1. α-quartz SiO2 (P3221), B on Si's site next to interstitial F: PBE0 (remark: B_Si–F_i can rearrange into a lower defect; F_i can rearrange into a lower defect) E_b (B_Si⁻ + F_i⁰ → (B_Si–F_i)⁻, > 0 is attractive) 0.64 eV
2. monoclinic HfO2 (P21/c, #14), vacant O site adjacent to Ba at the Hf position (Va_O–Ba_Hf): r²SCAN lowest energy found at a separation of 4.87 Å relative to the nearest-neighbor pair (charge state 0) 2.48 eV, lowest energy found at a separation of 4.98 Å relative to the nearest-neighbor pair (charge state 0) 2.31 eV
3. (1 3 0) N2NiZr4 surface (Cmcm, #63), terminated by Ni over Zr: r²SCAN surface energy 1.79 J/m^2
4. (1 1 0) half-Heusler GdPtSb surface, terminated by GdPtSb over GdPtSb: r²SCAN average surface stress (f_xx + f_yy)/2 (positive in tension) 1.3 N/m
5. ternary skutterudite Rh2Ge3Se3 (R-3), (01-12) surface, ending in Ge over Ge2Se2, from the bulk band edges: HSE06 IP 4.66 eV
6. Ba4NaO12Sb3 (Im-3m, #229), vacant Na site (Va_Na): r²SCAN with HSE06 band edges (remark: further charges may be stable) number of unpaired electrons in the 0 charge state 1, number of unpaired electrons in the -1 charge state 0.00
7. (0 0 1) B27-BTi surface, terminated by B over Ti: r²SCAN work function Φ 3.52 eV
8. (1 0 0) AuGe2LaPd surface (P4/nmm, #129), terminated by AuGe2LaPd over AuGe2LaPd: r²SCAN surface energy 1.11 J/m^2
9. SrY0.5In1.5O4 (Pnma, #62), substitutionally disordered alloy: HSE06 calculated bandgap 3.94 eV
10. N2OSi2 (Cmc21, #36), C at the N position adjacent to C at the N position (C_N–C_N): PBE0 E_b (C_N⁺ + C_N⁺ → (C_N–C_N)²⁺, > 0 is attractive) 0.96 eV, E_b (C_N⁰ + C_N⁰ → (C_N–C_N)⁰, > 0 is attractive) -0.02 eV, E_b (C_N⁻ + C_N⁰ → (C_N–C_N)⁻, > 0 is attractive) 0.17 eV, E_b (C_N⁻ + C_N⁻ → (C_N–C_N)²⁻, > 0 is attractive) -0.83 eV
11. AlN, C at the Al position (C_Al), in the growth that favours it most: r²SCAN with HSE06 band edges midgap formation energy 4.85 eV
12. Cu2P7 (C2/m, #12), N at the P position (N_P), site 8j at 0.12 0.34 0.17: r²SCAN with HSE06 band edges number of unpaired electrons in the 0 charge state 0.00, number of unpaired electrons in the -1 charge state 1